{"compound": "T-phase (P42/nmc) Hf0.5Zr0.5O2 (100) film with 8 layers of metal ions and vacuum on both sides", "system": "planes indexed in a 3.6 × 3.6 × 5.2 Å lattice, alternating hafnium and zirconium planes, NH replacing oxygen at 3 site(s) per 37 Å² on each face", "method": "one-shot HSE06 on r2SCAN+rVV10 orbitals and geometries", "remark": "not checked against measurements; the bare film is only metastable; it may have no barrier to the lower form; only metastable", "formation energy per NH replacing one O of the pristine slab, using NH3 and producing H2O (negative if favorable) [eV]": 0.818}
{"compound": "Pca2_1 ZrO2 (001) slab in vacuum (6 cation layers)", "system": "1 by 2 cell, polar axis c, positive face takes up 3 OH⁻ and negative face an equal number of H⁺ per 53 Å² cell", "method": "PBEsol on r2SCAN+rVV10 geometries", "remark": "not checked against measurements; includes the effect of the field from its faces' net charge; rough, as the bare film leaves this phase", "formation energy per pair of surface charges from the clean film and H2O (negative when energetically favoured) [eV]": -1.447}